Calculated properties

## Al$_{2}$S$_{2}$Se (I4$_{1}$md)
LDA results
directionally averaged hole effective mass (harmonic mean): 1.795 m₀